GdIr (Cmcm)
functional: GGA-PBEsol
highest spin polarisation of the phonon-limited conductivity along any direction: 0.00 %
magnitude of the mean phonon-limited current spin polarization: 0.00 %
minimum eigenvalue of the electron-phonon resistivity tensor ρe-ph at 300 K: 19.03 μΩ-cm

Mn2FeSn3 (Cmmm)
functional: GGA-PBEsol
highest spin polarisation of the phonon-limited conductivity along any direction: 0.00 %
magnitude of the mean phonon-limited current spin polarization: 0.00 %
minimum eigenvalue of the electron-phonon resistivity tensor ρe-ph at 300 K: 14.50 μΩ-cm